Simulation summary

Task: estimate the scalar-relativistic r²SCAN result for the Ba–Pb pair (neutral atoms, isolated) (lowest electronic state found, spin-unrestricted).
Answer: expectation value of S² at a separation of 1.5 Å 0.00, expectation value of S² at a separation of 1.6 Å 0.00, expectation value of S² at a separation of 1.8 Å 0.00, expectation value of S² at a separation of 2 Å 0.00, expectation value of S² at a separation of 2.2 Å 0.00 and expectation value of S² at a separation of 2.4 Å 0.00

Q: What does scalar-relativistic r²SCAN give for an isolated pair of neutral Ne and Os atoms (lowest electronic state found, spin-unrestricted)?
A: The expectation value of S² at a separation of 2 Å is 6.01, the expectation value of S² at a separation of 2.2 Å is 6.01, the expectation value of S² at a separation of 2.4 Å is 6.02, the expectation value of S² at a separation of 2.6 Å is 6.02, the expectation value of S² at a separation of 2.8 Å is 6.02 and the expectation value of S² at a separation of 3 Å is 6.02.